HSE06 ΔSCF on r²SCAN+rVV10 geometries gives a C atom (bonded to 3 H and Al; one of 2 alike) of intact adsorbed AlMe2(OiPr) on fluorinated monoclinic HfO2(-111), with 18.3 F per nm² (coverage 0.76 per nm²) (remark: not checked against measurements; the surface is metastable, as it has a lower form; a bond of the surface opens) a C 1s binding energy shift relative to C bonded to 3 H and Al in gas-phase AlMe2(OiPr) of -0.07 eV.
PBEsol ΔSCF on r²SCAN+rVV10 geometries predicts that a C atom (bonded to 2 H and 2 C; C-C 1.51 to 1.52 Å) of intact adsorbed (benzene)(1,3-cyclohexadiene)ruthenium on dehydrated amorphous SiO$_{2}$ with strained, exposed Si sites and 1.4 free OH/nm² (at a coverage of 0.69/nm²) (remark: not checked against measurements; one small patch, and a learned potential made the glass; the surface is metastable, as it has a lower form) has a core-level C 1s binding-energy shift (relative to C bonded to 2 H and 2 C in gaseous Ru(C6H6)(chd)) of 1.52 eV.